DFT results

compound & symmetry & case & functional & result & observed \\
\hline
TlMgSbBr$_{6}$ & P312 & external pressure of 0.5 GPa & HSE06 & computed minimum vertical band gap 3.465 eV; hole effective mass m$_{h}$* harmonically averaged over directions 1.597 m_e & - \\
alpha-WO$_{3}$ & P4/nmm & under +4.5% shear between [100] and [001] & HSE06 & computed minimum vertical band gap 1.730 eV; energy relative to the unstrained structure 5.520 meV/atom; stress in shear 2.818 GPa & unstrained WO3 (P21/c): smallest direct gap 3.5 eV (direct optical gap, photoelectrochemical) \\
ZnN$_{4}$H$_{8}$Cl$_{2}$ & C2/m & - & GGA-PBEsol & computed minimum vertical band gap 4.605 eV & - \\
C$_{6}$H$_{6}$N$_{2}$O$_{2}$S & P$\bar{1}$ & - & HSE06+D3(BJ) & computed minimum vertical band gap 3.746 eV & - \\
ScHfTaO$_{6}$ & P$\bar{3}$1c & -2.25% equibiaxial strain in (0001), other strain components zero & LDA & computed minimum vertical band gap 3.726 eV & - \\
MgV$_{2}$O$_{2}$F$_{8}$ & C2/m & +2% (001) biaxial strain & CAM-B3LYP & computed minimum vertical band gap 8.856 eV & - \\
InNbP$_{2}$O$_{8}$ & C2/m & external pressure of 9 GPa & EV93 & computed minimum vertical band gap 0.954 eV & - \\
thortveitite (Sc2Si2O7) & C2/m & - & B3LYP & computed minimum vertical band gap 6.728 eV & - \\
H2AlCl5 & P1 & - & RS-DDH & computed minimum vertical band gap 9.030 eV & - \\
MgIn$_{2}$Se$_{2}$Te$_{2}$ & C2 & - & evGW0@r2SCAN & computed minimum vertical band gap 2.323 eV & - \\
SrPb5Te6 & C2/m & - & revPBE0 & computed minimum vertical band gap 2.197 eV & - \\
WSnO$_{4}$ & Pnna & under +4.5% shear between [001] and [100] & HSE06 & computed minimum vertical band gap 2.295 eV; energy relative to the unstrained structure 2.723 meV/atom; stress in shear 1.415 GPa & unstrained WSnO4 (β, cubic, P213): band gap 2.6 eV \\
SnGeSe2 & Pmn21 & -0.5% uniaxial strain along [100] & GW (G0W0 from PBEsol) & computed minimum vertical band gap 1.242 eV & - \\
SrAl$_{2}$SnO$_{6}$ & R32 & - & HSE06 & computed minimum vertical band gap 2.155 eV & - \\
Bi$_{6}$O$_{8}$Te & R$\bar{3}$ & - & LAK & computed minimum vertical band gap 2.190 eV & - \\
Sb$_{2}$S$_{3}$ & - & atomically thin sheet & HSE06@PBE & computed minimum vertical band gap 2.204 eV & - \\